Calculated properties

Crystal  System  Method  Remark  ¹⁷O QCC (C_Q) [MHz]
amorphous InGaZnO$_4$ cooled from the melt at 3 K/ps  O atom (bonded to 1 In, 1 Ga and 2 Zn at 1.83 to 2.13 Å), quenched sample no. 5, free of defects  LAK on r²SCAN geometries  such values missed their lab check; a learned potential made the glass; the sign means little, as η is near 1  -2.25